First-principles data

- Ca$_2$MgN$_2$ (No. 12), +0.5% biaxial strain parallel to (001): DFT-r2SCAN E$_{strain}$ 0.425 meV atom⁻¹, avg. in-plane stress (+ = tension) 0.772 GPa
- cinnabar (HgS), +0.8% biaxial strain parallel to (11$\bar{2}$0): r2SCAN+D4+SOC E$_{strain}$ 0.443 meV atom⁻¹, avg. in-plane stress (+ = tension) 0.363 GPa
- rhombohedral ScCuO$_2$, +1.5% biaxial strain parallel to (11$\bar{2}$0): DFT-r2SCAN E$_{strain}$ 6.014 meV atom⁻¹, avg. in-plane stress (+ = tension) 4.978 GPa
- Mg$_3$BN$_3$ (No. 123), under biaxial strain of +3% in the (001) plane, other dimensions fixed: rMS-RPBEl E$_{strain}$ 15.11 meV atom⁻¹, avg. in-plane stress (+ = tension) 7.169 GPa